DFT results

Task: estimate the DFT (r2SCAN) result for tetragonal AgIn4Sc5 [P4/mmm].
Answer: field gradient Vzz (Ag) 6.24 ×10²¹ V/m² and field gradient's asymmetry (Ag) 0.00

Task: estimate the DFT (r2SCAN) result for monoclinic AlAuPd4 [C2/m].
Answer: reflectance (450 nm) 53 %, reflectance (550 nm) 58 %, reflectance (633 nm) 63 % and reflectance (650 nm) 63 %